[r²SCAN+rVV10] Sc-doped wurtzite GaN with Sc on 50% of cation sites, filling adjacent (0001) planes one after another, unstrained single-domain Ga24Sc24N48 supercell (remark: this method missed its lab check): d33 piezoelectric coefficient = 8.6 pm/V, d31 piezoelectric coefficient = -3.6 pm/V, d15 piezoelectric coefficient = -5.4 pm/V, d33,f piezo coefficient of a clamped thin film (c-axis direction) = 4.98 pm/V
[harmonic transition-state theory on optB88-vdW//rev-vdW-DF2] elementary step (CH3)3CNH* + * → (CH3)3CN* + H* on Mo3Si(110) with Si termination (remark: the same calculation in rev-vdW-DF2 missed its lab check on barriers): 200 °C forward rate constant, log10(k/s⁻¹) = 1.9, 300 °C forward rate constant, log10(k/s⁻¹) = 3.9, 400 °C forward rate constant, log10(k/s⁻¹) = 5.3, log10 of the backward rate constant in site⁻¹ s⁻¹ at 300 °C and unit coverages = 5.0
[PBEsol (partly with r²SCAN force constants) + T-matrix and Boltzmann transport] rutile SnO2 (space group P42/mnm, #136), N_O, charge state q = 0, spin S = 1/2, defect density 1×10²⁰ cm⁻³ (remark: the same calculation in r2SCAN missed its lab check; leaves out scattering by the defect's spin or reorientation): κL (⊥ c, 300 K) = 31.7 W/m·K, κph(300 K) along c = 46.8 W/m·K
[HSE06-D3//r²SCAN+rVV10] SiCl4 on GaN(10-10) with OH on all top Ga sites and H on all top N sites, one per site, coverage 1.01 per nm², reacted: split into SiOHCl3 (with OH from the surface, unbound) and Cl (on Ga), 1 Si-Cl bond opened (remark: not checked against measurements; other products may be lower): reactive chemisorption energy, gas-phase reference (negative = exothermic) = -1.83 eV
[optB88-vdW//rev-vdW-DF2] atomic Br adsorbate on the Si-terminated TiSi(210) slab (bulk lattice parameters b < c < a) (remark: the same calculation in rev-vdW-DF2 missed its lab check): energy of adsorption (negative = exothermic) = -3.27 eV, reaction energy of formation from gaseous HBr and gaseous H2 = -1.65 eV
[r²SCAN+rVV10] α-quartz SiO2(0001) with a geminal silanol density of 9.7 nm⁻², etch step (*O)2SiF2 + CHF3(g) → (*O)SiF3 + *OCHF2 (CHF3 breaking the Si-O back bond), 1.44 nm² supercell (remark: charges from the smooth valence density): overall Bader (AIM) charge on the atoms of gas-phase origin at the TS geometry = -0.12 e, sum of the Bader charges of the atoms from the gas phase (products adsorbed) = -0.27 e
[HISS] N on O's site in amorphous Ga-Zn oxide (Ga:Zn = 1:1), at an O site originally bonded to Ga at 1.84 Å, Ga at 1.86 Å, Zn at 1.94 Å (remark: a learned potential made the glass; not checked against measurements, and a related check on crystals missed; a single hole may be bound too weakly; one site in one model): effective correlation energy U_eff = 0.99 eV
[HSE06] gallium arsenide GaAs, O_As, charge 0, spin 1/2, about C3v symmetry, nucleus: As with 4 Ga at 2.45 to 2.51 Å, 4.57 Å from the atom with the most spin, mean of 6 alike (remark: this charge is never the stable one; the isotropic part lacks core polarization; in a test radical the isotropic part was over 25% off the all-electron value): smallest-magnitude principal value of the ⁷⁵As hyperfine tensor = 1.42 MHz, ⁷⁵As hyperfine principal component A2 (ordered by magnitude) = 1.68 MHz, ⁷⁵As A-tensor principal value A3 (ordered by increasing magnitude) = 7.67 MHz
[r²SCAN+rVV10] antipolar Pbca-ZrO2 with 3.12% of the host cations replaced by scandium and 3.12% by tantalum, zero stress, one Zr30ScTaO64 special quasirandom structure (SQS): effective number of nearest neighbors of O = 3.4, mean bond length of oxygen atoms = 2.143 Å
[r²SCAN+rVV10] polar o-Hf0.5Zr0.5O2 with 6.25% of the cations replaced by Dy and 1.56% of the O sites left vacant as compensation, 0 GPa, Hf15Zr15Dy2O63 quasirandom supercell, single configuration, single domain, 1-axis on the long axis, 3-axis on the polarization vector as defined from cubic fluorite (remark: not checked against measurements): elastic constant C44 = 87 GPa, elastic constant C55 = 82 GPa, elastic constant C66 = 118 GPa
[HSE06-D3(BJ)//r²SCAN+rVV10 with a ωB97M-V cluster correction] (2×1) Ge(100) with Cl on every dimer atom, one each, etch step (*Ge)2(*GeCl)GeCl + HCl(g) → (*Ge)2GeCl2 + *GeHCl (HCl breaking the Ge-Ge dimer bond), surface unit cell of 1.28 nm² (remark: r2SCAN+rVV10 missed its lab check on barriers): activation barrier relative to the adsorbed state = 1.76 eV, ETS − E_separated reactants = 1.61 eV, reverse activation energy = 1.53 eV, overall activation energy, taken as the largest climb from any state to a later one = 1.76 eV
[RPBE//rev-vdW-DF2] the reaction HBr* + O* → OH* + Br* on Si-terminated Mo5Si3(110): barrier height from the separately adsorbed reactants = 0.09 eV